1. monoclinic HfO2 (space group P21/c), Zr on Hf's site next to interstitial Cu, charge +2, spin 1/2, about C1 symmetry, nucleus: O with 1 Cu at 1.90 Å and 3 Hf at 2.14 to 2.20 Å, 1.9 Å from the atom with the most spin, the lower in isotropic coupling's size of 2 such: DD-PBE0 on HSE06 geometries a_iso(¹⁷O) -31.7 MHz, ¹⁷O anisotropic HFCC A_aniso (A∥ = A_iso + 2A_aniso) -17.1 MHz, C_Q(¹⁷O) -3.34 MHz, site spin magnetisation (Voronoi-cell integration) 0.093 electrons
2. α-alumina, calcium–hydrogen complex (Ca_{Al}–H_{i}), charge -1, spin 1/2, about C1 symmetry, nucleus: O with 3 Al at 1.81 to 1.93 Å, 1 H at 1.98 Å and 1 Ca at 2.08 Å, 1.98 Å from the atom with the most spin: PBEsol on HSE06 geometries (remark: this charge is never the stable one) a_iso(¹⁷O) -49.7 MHz, ¹⁷O anisotropic HFCC A_aniso (A∥ = A_iso + 2A_aniso) -9.50 MHz, C_Q(¹⁷O) 3.50 MHz, site spin magnetisation (Voronoi-cell integration) 0.056 electrons